Crystal  Space group  System  Functional  Remark  Result
O interstitial in a TaN(001)/amorphous HfO₂/TaN(001) stack with 4.8 additional O per nm²  -  3.2 Å inside the electrode from interface 1, 8.0×10¹³ per cm²  r²SCAN  one site in one model; includes a wider rearrangement of the stack; only its sign was checked against measurements  ΔΦ_e, positive for increasing effective work function 0.03 eV
the gas-phase reaction W(NEt2)5 → WH(NEt2)4 + EtN=CHMe  -  -  ωB97M-V//PBE0-D3(BJ)  not checked against measurements  reaction enthalpy ΔH_r at T = 298 K 79.8 kJ mol⁻¹; free energy change ΔG for the reaction at 298 K, 1 bar 11 kJ mol⁻¹; free energy change ΔG for the reaction at 500 K, 1 bar -36 kJ mol⁻¹; free energy change ΔG for the reaction at 700 K, 1 bar -80 kJ mol⁻¹
Σ3 ATGB with boundary planes (441) and (225) and tilt axis [11̄0] in cubic rock-salt MgO  -  -  HSE06  from thin grains and few k-points, so it can be tenths of an eV off; the two grains' band edges are offset, which narrows the gap  computed gap energy E_g 4.36 eV; highest occupied level relative to the bulk VBM 0.80 eV; lowest unoccupied level relative to the bulk conduction band minimum -1.21 eV
TiN (titanium mononitride)  Fm3̄m, #225  in compression along [110], other stresses relaxed  r²SCAN  -  ρv² of the softest acoustic phonon as q → 0 (compressive strain ε = 14%) 91.7 GPa; ρv² of the softest acoustic phonon as q → 0 (compressive strain ε = 18%) 61.6 GPa
SiI3CH3 adsorbed on Si-terminated ZrSi2(021) (axes c < a < b)  -  -  detailed balance with unit sticking on r²SCAN+rVV10//rev-vdW-DF2  the same calculation in rev-vdW-DF2 missed its lab check on binding energies  lg(k_des/s⁻¹) at T = 200 °C 10.0; lg(k_des/s⁻¹) at T = 300 °C 11.2; lg(k_des/s⁻¹) at T = 400 °C 12.0
outward diffusion of N at the ferromagnetic Co(0001) surface  -  2.1 N atoms/nm², from its most stable site 2.15 to 4.3 Å deep to that up to 2.15 Å deep  rev-vdW-DF2  -  overall energy barrier without zero-point correction 1.49 eV; zero-point vibrational energy (ZPVE) correction to the barrier height -0.01 eV; pre-exponential factor at 300 °C 7.4e+12 s⁻¹
ScAl₇N₈  Cm, #8  Si interstitial (Siᵢ), an ordered alloy  DD-RSH-CAM  a lower state may be missing; the guest may have taken a host atom's site; a charge may not be stable; this method missed its lab check  transition level (4+/3+) above E_v 3.01 eV; transition level (4+/3+) below E_c 3.00 eV; triple donor level (3+/2+) above E_v 3.08 eV; triple donor level (3+/2+) below E_c 2.93 eV
monoclinic hafnia  -  Si–H complex (Si_{Hf}–Hᵢ), charge 0, spin 1/2, about C1 symmetry, nucleus: O with 3 Hf at 2.10 to 2.18 Å, 2.55 Å from the atom with the most spin  HSE06  this charge is never the stable one  isotropic hyperfine interaction with the oxygen-17 nucleus -24.1 MHz; anisotropic ¹⁷O hyperfine coupling constant b (A∥ = a + 2b) -5.09 MHz; ¹⁷O NQCC 0.97 MHz; EFG asymmetry (V_xx − V_yy)/V_zz 0.63; Voronoi atomic spin population ρ 0.039 electrons; l = 0 projected spin population in the atom's PAW sphere 0.003 electrons
one sulfur atom incorporated on the aluminum sublattice in the outermost plane of the aluminum-terminated (100) face of RuAl  -  -  rev-vdW-DF2  -  height of S relative to the top atomic plane of the clean surface 0.03 Å; off-site displacement of S 0.03 Å; closest sulfur–ruthenium contact distance 2.36 Å; Bader charge on S -0.52 e; largest atomic displacement in the host lattice 0.12 Å
diamond cubic silicon  -  B–Si complex (B_{Si}–Siᵢ), charge 0, spin 1/2, about Cs symmetry, nucleus: Si with 1 B at 2.02 Å and 3 Si at 2.35 to 2.38 Å, 2.02 Å from the atom with the most spin  DD-PBE0 on HSE06 geometries  this charge is never the stable one  Voronoi atomic spin population ρ 0.014 electrons
electron ionization of gaseous La(NH₂)₂ with neutral loss of La(NH₂) to leave NH₂⁺ and 2 free electrons  -  -  B2GP-PLYP-D3(BJ)//ωB97X-D3(BJ)  not checked against measurements  0 K thermochemical limit for the reaction 14.90 eV
GaAl₇N₈  Cm, #8  Er-on-Ga substitution (ErGa), an ordered alloy  r²SCAN with HSE06 band edges + a polaron self-interaction correction  -  E_ZPL (electron capture, initial charge +1) 4.82 eV; reorganisation energy λ for electron capture by a centre of charge +1 0.62 eV; average phonon energy ⟨ħω⟩ for electron trapping at a defect of charge +1 70 meV; lower-bound estimate of the Huang–Rhys parameter S for electron trapping in charge state +1 8.9; classical barrier for nonradiative electron capture in the +1 charge state 7.10 eV; emission bandwidth at 300 K for electron capture by a center of charge +1 0.53 eV
amorphous InGaZnO4  -  O atom (neighbours Zn at 1.95 Å (which has 4 O), In at 2.18 Å (5 O), In at 2.21 Å (4 O), In at 2.26 Å (5 O); 3.16 Å from the defect) at an O vacancy (charge +1; the missing O was bonded to 2 In and 1 Zn; nearest metals In at 1.9 Å, In at 2.2 Å, Zn at 2.5 Å, Ga at 3.4 Å and Ga at 3.6 Å)  r²SCAN  not checked against measurements; a learned potential made the glass; this form is never the stable one in HSE06  isotropic ¹⁷O hyperfine constant a_iso -35.9 MHz; smallest-magnitude principal value of the ¹⁷O hyperfine tensor -28.7 MHz; intermediate-magnitude ¹⁷O A-tensor principal component -28.9 MHz; largest-magnitude ¹⁷O A-tensor principal component -50.1 MHz
the gas-phase reaction Si(OMe)3(OiPr) → Si(OH)(OMe)3 + propene  -  -  PBE0-D3(BJ)  not checked against measurements  single-step barrier height in enthalpy at 298 K 241.5 kJ mol⁻¹; one-step activation entropy at 298 K and 1 bar 4 J/(mol K)
a 5-layer stack of WSe2 in AbA BcB CaC BcB CaC stacking  -  sites lettered from the bottom, anions in capitals  r²SCAN+rVV10  not checked against measurements  ΔV (electrostatic potential averaged over atomic sites, layer 2 − layer 1, counted from the bottom) -40.3 mV; areal density of electrons transferred upward from layer 1 to layer 2 1.35 ×10¹² cm⁻²; ΔV (electrostatic potential averaged over atomic sites, layer 3 − layer 2, counted from the bottom) -47.4 mV; areal density of electrons transferred upward from layer 2 to layer 3 1.46 ×10¹² cm⁻²; ΔV (electrostatic potential averaged over atomic sites, layer 4 − layer 3, counted from the bottom) 46.2 mV; areal density of electrons transferred upward from layer 3 to layer 4 -1.48 ×10¹² cm⁻²
Co_6 on clean GaN(101̄0)  -  lowest form found, unreacted with the surface  PBEsol  the same calculation in r2SCAN+rVV10 missed its lab check; the flat form isn't level  energy gain per atom on clustering of isolated adatoms (positive if clustering is favourable) 1.42 eV; ΔE for detaching one adatom to infinite separation on the surface 1.66 eV; energy per atom above the bulk-metal reference 1.56 eV; cohesive energy per atom of the adsorbed cluster, including its bonding to the surface, vs. free atoms (positive = bound) 4.26 eV; dissociation energy into adsorbed 4-atom and 2-atom clusters 1.37 eV; dissociation energy into adsorbed 3-atom and 3-atom clusters 1.28 eV
Ag segregated to the coincidence interface between Cu(111) and Ti(0001)  -  substituting on the most open Cu site, one solute atom per 0.66 nm², matched at 4:3 surface cells, rotated by 30°, Ti strained by -0.6% and -0.6%  r²SCAN  not checked against measurements; an idealized interface, with no sites tried inside the Ti  E_seg relative to a substitutional site in bulk Cu (negative if bound) -0.07 eV
Ga₂O₃ in the amorphous phase  -  Ga atom (neighbours O at 1.88, 1.91, 1.94, 1.95 and 1.96 Å; nearest metal Ga at 2.83 Å; 2.47 Å from the defect) at interstitial H (charge +1; as a hydroxyl; nearest metals Ga at 2.4 Å, Ga at 2.5 Å, Ga at 3.0 Å, Ga at 3.3 Å and Ga at 3.4 Å)  HSE06 on r²SCAN geometries  such values missed their lab check; a learned potential made the glass  ⁷¹Ga quadrupole coupling constant (C_Q) 17.2 MHz; electric-field-gradient (EFG) asymmetry η 0.50
RhAl (rhodium aluminide)  Pm3̄m, #221  Rh on the Al site (RhAl)  RPBE + dilute-defect thermodynamics with r²SCAN vibrations  not checked against measurements  log10 of the equilibrium defect site fraction (per lattice site) at 400 °C, on-stoichiometry -15.3; log10 of the equilibrium defect concentration per lattice site at 400 °C with 0.2 at.% excess Al -24.7; log10 of the equilibrium defect concentration per lattice site at 400 °C with 0.2 at.% excess Rh -5.9
gas-phase oxidative addition of H₂O to Rh(acac) giving RhH(acac)(OH)  -  acac: acetylacetonate  ωB97X-D3(BJ)  a ground state's spin is unsure  change in entropy from reactants to products at 298 K and 1 bar -156.7 J/(mol K); zero-point energy difference (products minus reactants) 4.5 kJ mol⁻¹
Cu_Ni substitutional defect at the (110) twin boundary of MnP-type NiSi  -  1.47 solute atoms per nm²  PBEsol + Landauer transport  the same calculation in r2SCAN missed its lab check on pure metals' clean boundaries; may not be converged  ΔRA relative to the clean boundary -0.040 fΩ m²; Sharvin-corrected specific resistance 1.11 fΩ m²; mean electron reflection probability 40.6 %; Landauer G/A 0.3667 ×10¹⁵ S/m²
the gas-phase dissociative electron attachment e⁻ + Bi(NH2)2 → Bi(NH2)⁻ + NH2  -  -  CCSD(T)//ωB97X-D3(BJ)  not checked against measurements  0 K thermochemical limit for the reaction 0.95 eV
perovskite-type LaAlO₃  -  stress-free, space group Imma, pseudocubic axes a ≤ b ≤ c  r²SCAN+rVV10  its symmetry isn't settled  a 3.775 Å; lattice parameter b 3.784 Å; cell parameter along the c axis 3.784 Å; cell volume per formula unit 54.04 Å³
4H-silicon carbide  -  Mn-on-Si substitution (MnSi), 4H polytype, quasi-cubic (k) Si site, charge +1, 2 unpaired electrons, no free-carrier scattering, 1e20 defects/cm³  PBEsol (partly with r²SCAN force constants) + T-matrix and Boltzmann transport  the same calculation in r2SCAN missed its lab check on dopants that give free carriers; the defect's scattering is probably a little low; leaves out scattering by the defect's spin or reorientation; from a small supercell, whose images affect the defect strongly  mean phonon-defect scattering rate at 2 THz (force-constant perturbation only) 0.11 ns⁻¹; mean phonon-defect scattering rate at 3 THz (force-constant perturbation only) 0.55 ns⁻¹; mean phonon-defect scattering rate at 4 THz (force-constant perturbation only) 1.7 ns⁻¹; mean phonon-defect scattering rate at 6 THz (force-constant perturbation only) 9.4 ns⁻¹; mean phonon-defect scattering rate at 8 THz (force-constant perturbation only) 68 ns⁻¹; mean phonon-defect scattering rate at 12 THz (force-constant perturbation only) 48 ns⁻¹
the first transition state in the aqueous cleavage of the Si-C bond of Si(OH)F2-CH3 (a cluster model of a low-k organosilicate) by acid hydrolysis with H3O⁺  -  3 further explicit waters, etchant at 1 mol/L, associative path; at this point: Si-O forms and H transfer  ωB97M-V/SMD//B3LYP-D4  -  Si-C Wiberg bond order (bond to the leaving group) 0.82; charge of the central Si in Knizia's intrinsic atomic orbital scheme 1.91 e; partial charge on the leaving carbon from intrinsic atomic orbital analysis -0.94 e; Si-O Wiberg bond order (forming bond) 0.32
Pt  Fm-3m  free-standing 0.74 nm diameter [110] nanowire, 8 atoms per repeat, in a competing spin state with moments of up to 0.46 μB that sum to 2.26 μB  r²SCAN on rescaled PBEsol geometries  not checked against measurements; functionals differ widely on its moments; another spin state competes  Sharvin conductance per unit area for current along the wire axis at 300 K 1.35 ×10¹⁵ S/m²
the reaction Ir(acac)3* → Ir(CH3C(O)CHC(CH2)O)(acac)2* + H* on Si-terminated IrSi(011) (axes b < a < c)  -  acac: acetylacetonate  r²SCAN+rVV10//rev-vdW-DF2  the same calculation in rev-vdW-DF2 missed its lab check; the barrier may be too low, as DFT didn't follow the whole path  activation energy from the adsorbed reactant 1.07 eV; apparent activation energy relative to the gas-phase reactant -1.47 eV
fluorinated wurtzite ZnO(101̄0) with 11.9 F/nm²  -  ligand transfer F* + In(CH3)3 → CH3* + InF(CH3)2, which hands CH3 to a top Zn atom (originally bonded to 4 F and 1 O), 1.34 nm² cell  r²SCAN+rVV10  the surface is metastable, as it has a lower form  product-state length of the new C-Zn bond 1.95 Å
L12 Al₃Lu  -  -  RPBE  not checked against measurements  λ_ep 0.328; transport lambda from the Eliashberg transport spectral function, 2∫α²_trF(ω)/ω dω 0.332; logarithmic mean phonon energy, ω_log 21.0 meV
SiO₂ (amorphous, 4.1 surface OH per nm²)  -  Cl atom (in Cl2Zr; bonded to Zr; one of 2 alike) of the adsorbed product of the step O-H* + O-ZrCl3* → (O)2ZrCl2* + HCl (earlier: ZrCl4 binds at O-H and loses Cl as HCl), coverage 0.69 per nm²  HSE06 ΔSCF on r²SCAN+rVV10 geometries  its lab check passed, but had no case like this; one small patch, and a learned potential made the glass; the surface is metastable, as it has a lower form; the product may have lower forms  Cl 2p3/2 binding energy (referenced to the vacuum level of the adsorbate-free surface, calibrated to one measured line) 205.24 eV
the aqueous cleavage of the Si-O bond of Si(OSiH3)F2-OSiH3 (a cluster model of SiO2) by HF  -  4 further explicit waters, etchant at 1 mol/L, an alternative to the lowest path found, associative path  PBE0-D3(BJ)/SMD//B3LYP-D4  this method missed its lab check  Gibbs free energy of activation ΔG‡ at 25 °C for the greatest climb from the reactants or any previously reached minimum 54.7 kJ mol⁻¹
β-Si3N4(0001) with 6.0 OH and 6.0 NH per nm², carrying the product of O-H* + Ru(EtCp)2 → O-Ru(EtCp)* + EtCpH  -  reaction Ru(EtCp)* + H2 → RuH(EtCp)* + H* (with that H on an atom that held the fragment), 1.50 nm² cell, gas at 10 Pa  transition-state theory on rev-vdW-DF2//r²SCAN+rVV10  not checked against measurements; includes a rearrangement of the surface; the product can fall back, so it assumes a further step that takes 1 s; the slab has a lower form  log10 of the site-normalized net reaction rate in s⁻¹ at 150 °C, with competing channels neglected -12.8; log10 of the site-normalized net reaction rate in s⁻¹ at 250 °C, with competing channels neglected -12.4; log10 of the site-normalized net reaction rate in s⁻¹ at 350 °C, with competing channels neglected -12.2; log10 of the site-normalized net reaction rate in s⁻¹ at 450 °C, with competing channels neglected -12.1